## RbLuS2 (space group R-3m), evaluated at temperature T = 300 K
r2SCAN+rVV10 results
κ_L: 5.1 W/(m·K)
isotopically pure lattice thermal conductivity: 5.2 W/(m·K)
κ_L at 100 nm grain size: 3.7 W/(m·K)
thermal diffusivity due to phonons: 3.4 mm²/s
volumetric heat capacity at constant volume: 1.52 MJ/(m³ K)
heat-capacity-weighted anharmonic phonon linewidth as a percentage of frequency: 1.4

## LaCr3(BO3)4 (space group R32), evaluated at temperature T = 300 K
r2SCAN+U results
lattice thermal conductivity κ_L in the a direction: 8.9 W/(m·K)
lattice contribution to the b-axis thermal conductivity: 8.9 W/(m·K)
κ_L along c: 8.2 W/(m·K)

## Ni2GaSeS2 (space group P1), evaluated at temperature T = 600 K
DFT-r2SCAN results
κ_L: 1.7 W/(m·K)
isotopically pure lattice thermal conductivity: 1.7 W/(m·K)
κ_L at 100 nm grain size: 1.4 W/(m·K)
thermal diffusivity due to phonons: 0.79 mm²/s
volumetric heat capacity at constant volume: 2.16 MJ/(m³ K)
heat-capacity-weighted anharmonic phonon linewidth as a percentage of frequency: 3.6

## Sr6TeSe2S3 (space group C2/m), evaluated at temperature T = 600 K
r2SCAN+rVV10 results
lattice thermal conductivity κ_L in the a direction: 2.5 W/(m·K)
lattice contribution to the b-axis thermal conductivity: 2.6 W/(m·K)
κ_L along c: 2.3 W/(m·K)

## SrV4O9 (space group P4/n), evaluated at temperature T = 600 K
r2SCAN+U results
lattice thermal conductivity κ_L in the a direction: 4.5 W/(m·K)
lattice contribution to the b-axis thermal conductivity: 4.5 W/(m·K)
κ_L along c: 1.9 W/(m·K)

## Ba4OBr6 (space group P63mc), evaluated at temperature T = 300 K
r2SCAN+rVV10 results
lattice thermal conductivity κ_L in the a direction: 0.74 W/(m·K)
lattice contribution to the b-axis thermal conductivity: 0.74 W/(m·K)
κ_L along c: 0.70 W/(m·K)

## CaTi2O5 (space group Pmmn), at 300 K
DFT-r2SCAN results
lattice thermal conductivity κ_L in the a direction: 8.7 W/(m·K)
lattice contribution to the b-axis thermal conductivity: 4.9 W/(m·K)
κ_L along c: 4.4 W/(m·K)

## V3S4 (space group C2/m), evaluated at temperature T = 600 K
DFT-r2SCAN results
lattice thermal conductivity κ_L in the a direction: 5.2 W/(m·K)
lattice contribution to the b-axis thermal conductivity: 6.0 W/(m·K)
κ_L along c: 5.4 W/(m·K)